r2SCAN gives the intermetallic Mg2Co3Ga (10-10) surface (space group P63/mmc) (8.4 Å film) (remark: doubtful) an E_vac − EF of 3.78 eV.
PBEsol predicts that the neutral Zr self-interstitial in Zr3NO (space group R-3) (30-atom cell) has a density of states within about 0.4 eV of the Fermi energy of 0.446 states/eV per atom.
vdW-DF3-opt2 predicts that Sc6Co3As2P (space group C2) has a volume per atom of 16.8 Å3/atom.
PBEsol gives intermetallic HfRh2Al5 (space group I4/mmm) (remark: without LO-TO splitting) a highest phonon wavenumber at q = 0 (without LO–TO splitting) of 360 cm^-1.
HSE06 gives vanadium incorporated on the Sc sublattice in wolframite-type scandium tantalate (1 in 4) a calculated maximum gap around the Fermi energy of 3.241 eV, a calculated energy gap between occupied and unoccupied states of 3.241 eV, a cell spin magnetic moment of 2 Bohr magnetons and a largest on-site spin moment of 1.679 Bohr magnetons.
TM gives L12 MnNi3 a density of states within about 0.4 eV of the Fermi energy of 0.910 states/eV per atom, a spin polarisation of the electronic states near the Fermi level of 4.17 % and a largest on-site spin moment of 3.353 Bohr magnetons. In the lab, it shows an ordered moment of 3.2 μB (for Mn, ordered alloy).
rVV10 predicts that Y incorporated on the Ta sublattice in TaSn3SSe7 (space group P3m1) (1 in 4) has a substitution energy E_sub of -3.25 eV.
r2SCAN gives As incorporated on the Si sublattice (site 2 of 3) in lanthanum platinum nickel silicide (La2Pt3NiSi4) (space group C222) (1 in 12) a lattice parameter a of 6.040 Å, a lattice parameter b of 6.060 Å, a c of 9.822 Å, a mean dopant-site bond length (CN = 4) of 2.511 Å and a volumetric strain based on volume per atom of 0.671 %.